First-principles data

formation of CHOH* and O* from HCOOH* on the Ir(211) slab with Cp preadsorbed at a surface density of 1.6 nm⁻², slab cell with a surface area of 1.82 nm² by harmonic transition-state theory on rev-vdW-DF2 (remark: this method missed its lab check on clean surfaces' barriers; any barrier to entering the layer is left out) → decadic logarithm of the reactive sticking coefficient at 300 °C in the absence of blocking by the layer -0.6
the reaction RuOF4* → RuF4* + O* on Ru(0001) precovered with 23.6 B per nm², 1.02 nm² cell by harmonic transition-state theory on rev-vdW-DF2 (remark: this method missed its lab check on clean surfaces' barriers; the layer has a lower arrangement that the search missed; the surface itself rearranges; the layer rearranges into a higher form than its reference, and a lower one may exist; the search may have missed a lower arrangement of the layer; may be too fast, as any rise to the separated fragments isn't counted; further bonds break past the saddle) → log₁₀ of the surface reaction probability per collision from the gas phase at 300 °C 0.0
the reaction Rh(CH2CHCH2)3* → Rh(CH2CHCH2)2(CH2CHCH)* + H* on Rh(211) precovered with 7.3 CO per nm², 1.78 nm² cell by harmonic transition-state theory on optB88-vdW//rev-vdW-DF2 (remark: the same calculation in rev-vdW-DF2 missed its lab check on clean surfaces' barriers; the barrier may be too high, as the path starts above the reactants' lowest state; any barrier to entering the layer is left out; may be too fast, as any rise to the separated fragments isn't counted) → decadic logarithm of the reactive sticking coefficient at 300 °C in the absence of blocking by the layer 0.0
the reaction MoO2(acac)2* → MoO(acac)2* + O* on Mo(110) precovered with 14.3 Zn per nm², 1.75 nm² cell, acac: acetylacetonate by harmonic transition-state theory on RPBE//rev-vdW-DF2 (remark: may be too fast, as any rise to the separated fragments isn't counted) → log₁₀ of the surface reaction probability per collision from the gas phase at 300 °C -26.9